Within r2SCAN, tetragonal Bi2PdO4 (P4/ncc) is found to have a density ρ of 8.77 g/cm³, a signed distance to the hull of all other phases (positive above) of -16 meV per atom and a crystal binding energy relative to isolated atoms of 3.94 eV atom⁻¹. Experimentally, it has a density of 8.937 g/cm³ (tetragonal, Bi2CuO4 type, X-ray density, X-ray diffraction).
Within r2SCAN, Ba3Au2Sn3 (Cmcm) is found to have a density ρ of 7.16 g/cm³, a signed distance to the hull of all other phases (positive above) of 43 meV per atom, a crystal binding energy relative to isolated atoms of 3.62 eV atom⁻¹ and a density of states at the Fermi energy of 0.73 per eV per atom.
Within r2SCAN, spinel MnSc2Se4 is found to have a density ρ of 4.45 g/cm³, a signed distance to the hull of all other phases (positive above) of -4 meV per atom and a crystal binding energy relative to isolated atoms of 4.74 eV atom⁻¹.
Ba3NiO4 (R3c) was studied in r2SCAN, where its density ρ equals 6.01 g/cm³, its signed distance to the hull of all other phases (positive above) equals 38 meV per atom and its crystal binding energy relative to isolated atoms equals 5.14 eV atom⁻¹.
Within r2SCAN, orthorhombic Ca2HgTl (Amm2) is found to have a density ρ of 6.99 g/cm³, a signed distance to the hull of all other phases (positive above) of 43 meV per atom, a crystal binding energy relative to isolated atoms of 2.21 eV atom⁻¹ and a density of states at the Fermi energy of 0.47 per eV per atom.
Within r2SCAN, monoclinic Sc4SiTe3 (P2/c) is found to have a density ρ of 5.02 g/cm³, a signed distance to the hull of all other phases (positive above) of 5 meV per atom, a crystal binding energy relative to isolated atoms of 4.69 eV atom⁻¹ and a density of states at the Fermi energy of 0.46 per eV per atom.
Within r2SCAN, Sc3GeSe2 (Immm) is found to have a density ρ of 4.89 g/cm³, a signed distance to the hull of all other phases (positive above) of -19 meV per atom and a density of states at the Fermi energy of 0.31 per eV per atom.
Within r2SCAN, cubic NaSrZrSbO6 (F-43m) is found to have a density ρ of 5.31 g/cm³, a signed distance to the hull of all other phases (positive above) of 7 meV per atom and a crystal binding energy relative to isolated atoms of 5.50 eV atom⁻¹.
Within r2SCAN+rVV10, monoclinic Na2MnSnS4 (P2/m) is found to have a density ρ of 3.63 g/cm³, a signed distance to the hull of all other phases (positive above) of 13 meV per atom and a crystal binding energy relative to isolated atoms of 3.74 eV atom⁻¹.
orthorhombic HfTi2N (Cmmm) was studied in r2SCAN, where its density ρ equals 8.07 g/cm³, its signed distance to the hull of all other phases (positive above) equals -24 meV per atom, its crystal binding energy relative to isolated atoms equals 6.25 eV atom⁻¹ and its density of states at the Fermi energy equals 0.39 per eV per atom.
rhombohedral Pt3Se4 (R-3m) was studied in rev-vdW-DF2, where its density ρ equals 10.63 g/cm³, its signed distance to the hull of all other phases (positive above) equals 11 meV per atom and its density of states at the Fermi energy equals 0.34 per eV per atom.
Within r2SCAN, orthorhombic RuGa2 (Fddd) is found to have a density ρ of 9.51 g/cm³, a signed distance to the hull of all other phases (positive above) of -66 meV per atom and a crystal binding energy relative to isolated atoms of 4.43 eV atom⁻¹.
tetragonal Be2SnSiAs4 (I-4) was studied in r2SCAN, where its density ρ equals 4.68 g/cm³, its signed distance to the hull of all other phases (positive above) equals 15 meV per atom and its crystal binding energy relative to isolated atoms equals 3.62 eV atom⁻¹.
Within r2SCAN, cubic Mg16TiAl12 (I-43m) is found to have a density ρ of 2.26 g/cm³, a signed distance to the hull of all other phases (positive above) of 49 meV per atom, a crystal binding energy relative to isolated atoms of 2.62 eV atom⁻¹ and a density of states at the Fermi energy of 0.46 per eV per atom.
hexagonal NdMgHg (P-62m) was studied in r2SCAN, where its density ρ equals 7.84 g/cm³, its signed distance to the hull of all other phases (positive above) equals -59 meV per atom and its density of states at the Fermi energy equals 0.68 per eV per atom.
Within r2SCAN+U, monoclinic Cu2CoO4 (C2/m) is found to have a density ρ of 5.90 g/cm³ and a signed distance to the hull of all other phases (positive above) of 122 meV per atom.